interstitial O near the a-Al2O3/a-InGa3Zn2O8 interface, 5.4 Å deep in the a-Al2O3 layer measured from interface 1, with bonds to 1 Al and 1 O when charged 0, and to 3 Al when charged -2 by r²SCAN (remark: one site in one model; a metastable level in HSE06; the same calculation in HSE06 missed its lab check) => (0/-1) charge transition level above the VBM of amorphous InGa3Zn2O8 1.52 eV, (-1/-2) charge transition level above the VBM of amorphous InGa3Zn2O8 0.50 eV
In on Hf's site near the interface of amorphous HfO2 on amorphous InGa3Zn2O8, 1.8 Å into the amorphous HfO2 from interface 1, at a site bonded to 6 O by HSE06 (remark: one site in one model; a metastable level; involves a charge at which the stack's own anions bond to each other; this method missed its lab check) => (+1/0) charge transition level above the VBM of amorphous InGa3Zn2O8 2.12 eV, EC − Et (+1/0, a-InGa3Zn2O8) 0.74 eV, (+1/0) charge transition level above the VBM of amorphous HfO2 1.58 eV, EC − Et (+1/0, a-HfO2) 3.98 eV